Compound; Symmetry; System; Method; Result; experiment
CrB-type niobium monoboride; Cmcm; -; r2SCAN+SOC; "density of states within about 0.2 eV of the Fermi level 0.226 states/eV per atom; mean Fermi velocity 6.117 10⁵ m/s"; -
1T-vanadium diselenide; P-3m1; ε_biax = -0.8% in the (0001) plane; r2SCAN+D3(BJ); strain normal to the (0001) plane 0.702 %; -
AgCl7Rb2; I4/mmm; -; HSE06; calculated band gap 1.6 eV; -
RhTi2; I4/mmm; -2% uniaxial strain parallel to [001]; PBEsol; volume 15 Å³/atom; -
KS3Tl; Cmc2_1; +1.12% [001]/[010] shear strain; PBEsol; "energy relative to the unstrained cell 0.088 meV/atom; shear stress 0.100 GPa"; -
AlPd2Pt2; C2/m; -; r²SCAN; volume 15 Å³/atom; -
α-magnesium chloride; R-3m; +5.4% [1-100]/[11-20] shear strain; HSE06+D3; "calculated smallest direct gap 6.996 eV; energy relative to the unstrained cell 5.550 meV/atom; shear stress 1.438 GPa"; unstrained MgCl2 (R-3m): band gap = 9.2 eV
Ag2Al2SSe2Te; P1; -; MACE-MPA-0 (machine-learned potential); "shear modulus (Hill average) 15.77 GPa; Young's modulus (Hill average) 42.27 GPa; highest zone-centre vibration of the computed cell 372.7 cm⁻¹; energy of mixing from AgAlSeTe and AgAlSeS in the Cc structure 14.93 meV/atom; Poisson's ratio (Hill average) 0.340; longitudinal speed of sound in a polycrystal 3.723 km/s"; -
Ag3HfS4; P-43m; -; r²SCAN; density of states within about 0.2 eV of the Fermi level 0.763 states/eV per atom; -
Tl3SbS3; Cm; on the lattice of In3SbS3; PBEsol; lowest optical phonon at the zone centre (negative if imaginary) -36.13 cm⁻¹; -
Cl6GeK2Zn; R3; -; B3LYP; lowest optical phonon at the zone centre (negative if imaginary) 36.10 cm⁻¹; -
Al2HfO5; Cmcm; -; HSE06; formation energy -3.2 eV/atom; -